Q: What does r2SCAN give for an In atom (bonded to 5 O; to 6 O without the defect; 2.28 Å from the defect) at an O vacancy (charge 0; the missing O was bonded to 3 In; nearest metals In at 1.6 Å, In at 1.9 Å, In at 2.3 Å, In at 3.3 Å and In at 3.5 Å) in a-InGaO (In:Ga = 2:1) (remark: not checked against measurements; a learned potential made the glass; with the core hole its sign may differ)?
A: The initial-state indium 1s core-electron binding energy minus its mean value in the film without defects is 0.44 eV and the In 1s binding energy shift in the initial-state approximation, relative to the same atom without the defect is 0.41 eV.

Task: estimate the r2SCAN result for an In atom (bonded to 6 O; 3.76 Å from the defect) at interstitial H (charge +1; as a hydroxyl; nearest metals Ga at 2.3 Å, Ga at 2.5 Å, In at 2.5 Å, Ga at 2.6 Å and Ga at 3.0 Å) in a-InGaO (In:Ga = 1:5) (remark: not checked against measurements; a learned potential made the glass; without the cell's charged background, about 0.2 eV higher per unit of positive charge; with the core hole its sign may differ).
Answer: initial-state indium 1s core-electron binding energy minus its mean value in the film without defects -0.11 eV and In 1s binding energy shift in the initial-state approximation, relative to the same atom without the defect -0.09 eV

Task: estimate the r2SCAN result for an In atom (bonded to 6 O; 2.83 Å from the defect) at interstitial H (charge -1; as a hydroxyl; nearest metals In at 2.4 Å, In at 2.5 Å, Zn at 2.6 Å, In at 2.7 Å and In at 2.8 Å) in a-InZnO (In:Zn = 2:1) (remark: not checked against measurements; a learned potential made the glass; it may ionize in a larger cell; metals trap two of the electrons, and in HSE06 such forms are almost never as stable as charge +1; includes a lasting rearrangement of the glass; without the cell's charged background, about 0.2 eV higher per unit of positive charge; with the core hole its sign may differ).
Answer: initial-state indium 1s core-electron binding energy minus its mean value in the film without defects 0.07 eV and In 1s binding energy shift in the initial-state approximation, relative to the same atom without the defect -0.02 eV

Q: What does r2SCAN give for an In atom (bonded to 5 O; 3.38 Å from the defect) at an O vacancy holding one H (charge -1; as H on metal; the missing O was bonded to 2 In and 1 Ga; nearest metals Ga at 1.6 Å, In at 1.6 Å, In at 2.8 Å, Ga at 3.2 Å and Zn at 3.5 Å) in amorphous In-Ga-Zn oxide (In:Ga:Zn = 2:1:2) (remark: not checked against measurements; a learned potential made the glass; it may ionize in a larger cell; metals trap two of the electrons, and in HSE06 such forms are almost never as stable as charge +1; without the cell's charged background, about 0.2 eV higher per unit of positive charge; with the core hole its sign may differ)?
A: The initial-state indium 1s core-electron binding energy minus its mean value in the film without defects is 0.03 eV and the In 1s binding energy shift in the initial-state approximation, relative to the same atom without the defect is 0.27 eV.

Task: estimate the r2SCAN result for an In atom (bonded to 6 O; 2.18 Å from the defect) at an O vacancy (charge +2; the missing O was bonded to 4 In; nearest metals In at 2.2 Å, In at 2.2 Å, In at 2.4 Å, In at 2.4 Å and In at 3.0 Å) in amorphous In-Zn oxide (In:Zn = 5:1) (remark: not checked against measurements; a learned potential made the glass; without the cell's charged background, about 0.2 eV higher per unit of positive charge; with the core hole its sign may differ).
Answer: initial-state indium 1s core-electron binding energy minus its mean value in the film without defects 0.05 eV and In 1s binding energy shift in the initial-state approximation, relative to the same atom without the defect -0.15 eV

Task: estimate the r2SCAN result for an In atom (bonded to 6 O; 3.85 Å from the defect) at an O vacancy holding one H (charge +1; as H on metal; the missing O was bonded to 2 In and 2 Zn; nearest metals Zn at 1.7 Å, Zn at 1.8 Å, In at 2.5 Å, In at 2.7 Å and Zn at 3.6 Å) in a-In–Ga–Zn–O with cation ratio In:Ga:Zn = 3:1:1 (remark: not checked against measurements; a learned potential made the glass; without the cell's charged background, about 0.2 eV higher per unit of positive charge; with the core hole its sign may differ).
Answer: initial-state indium 1s core-electron binding energy minus its mean value in the film without defects 0.08 eV and In 1s binding energy shift in the initial-state approximation, relative to the same atom without the defect 0.16 eV

Q: What does r2SCAN give for an In atom (bonded to 4 O and 1 H; to 5 O without the defect; 1.92 Å from the defect) at an O vacancy with one H 3.6 Å away (charge -1; as H on metal; the missing O was bonded to 1 In and 3 Zn; the metals nearest to the vacant site are In at 2.0 Å, Zn at 2.1 Å, In at 2.4 Å, In at 2.6 Å and Zn at 3.1 Å) in amorphous In-Zn oxide (In:Zn = 1:1) (remark: not checked against measurements; a learned potential made the glass; it may ionize in a larger cell; metals trap two of the electrons, and in HSE06 such forms are almost never as stable as charge +1; without the cell's charged background, about 0.2 eV higher per unit of positive charge; with the core hole its sign may differ)?
A: The initial-state indium 1s core-electron binding energy minus its mean value in the film without defects is 0.07 eV and the In 1s binding energy shift in the initial-state approximation, relative to the same atom without the defect is 0.12 eV.

Q: What does r2SCAN give for an In atom (bonded to 5 O; 3.74 Å from the defect) at an O vacancy (charge +2; the missing O was bonded to 2 In and 2 Zn; nearest metals Zn at 2.3 Å, In at 2.3 Å, In at 2.4 Å, Zn at 2.9 Å and Zn at 3.2 Å) in a-In–Ga–Zn–O with cation ratio In:Ga:Zn = 1:1:2 (remark: not checked against measurements; a learned potential made the glass; includes a lasting rearrangement of the glass; without the cell's charged background, about 0.2 eV higher per unit of positive charge; with the core hole its sign may differ)?
A: The initial-state indium 1s core-electron binding energy minus its mean value in the film without defects is -0.11 eV and the In 1s binding energy shift in the initial-state approximation, relative to the same atom without the defect is -0.01 eV.

Task: estimate the r2SCAN result for an In atom (bonded to 6 O; 3.14 Å from the defect) at an O vacancy holding one H (charge +1; as H on metal; the missing O was bonded to 2 In and 2 Zn; nearest metals Zn at 1.8 Å, In at 2.0 Å, In at 2.5 Å, Zn at 2.7 Å and In at 3.5 Å) in a-In–Ga–Zn–O with cation ratio In:Ga:Zn = 2:1:3 (remark: not checked against measurements; a learned potential made the glass; without the cell's charged background, about 0.2 eV higher per unit of positive charge; with the core hole its sign may differ).
Answer: initial-state indium 1s core-electron binding energy minus its mean value in the film without defects -0.15 eV and In 1s binding energy shift in the initial-state approximation, relative to the same atom without the defect 0.07 eV

Q: What does r2SCAN give for an In atom (bonded to 6 O; 3.77 Å from the defect) at an O vacancy holding one H (charge +1; as H on metal; the missing O was bonded to 3 In and 1 Ga; nearest metals In at 2.0 Å, In at 2.4 Å, Ga at 2.5 Å, In at 2.6 Å and In at 2.8 Å) in amorphous In-Ga oxide (In:Ga = 3:1) (remark: not checked against measurements; a learned potential made the glass; includes a lasting rearrangement of the glass; without the cell's charged background, about 0.2 eV higher per unit of positive charge; with the core hole its sign may differ)?
A: The initial-state indium 1s core-electron binding energy minus its mean value in the film without defects is 0.14 eV and the In 1s binding energy shift in the initial-state approximation, relative to the same atom without the defect is -0.06 eV.

Task: estimate the r2SCAN result for an In atom (bonded to 5 O; 3.00 Å from the defect) at interstitial H (charge +1; as a hydroxyl; nearest metals Zn at 2.4 Å, Zn at 2.4 Å, In at 2.6 Å, Ga at 2.7 Å and In at 2.9 Å) in a-In–Ga–Zn–O with cation ratio In:Ga:Zn = 5:1:6 (remark: not checked against measurements; a learned potential made the glass; without the cell's charged background, about 0.2 eV higher per unit of positive charge; with the core hole its sign may differ).
Answer: initial-state indium 1s core-electron binding energy minus its mean value in the film without defects 0.30 eV and In 1s binding energy shift in the initial-state approximation, relative to the same atom without the defect 0.10 eV